When LaAsP4 (P-1) is calculated with mBJ, the calculated mBJ band gap is 0.22 eV.

We ran mBJ on CsCuO (I4/mmm) and found that its calculated mBJ band gap is 1.81 eV.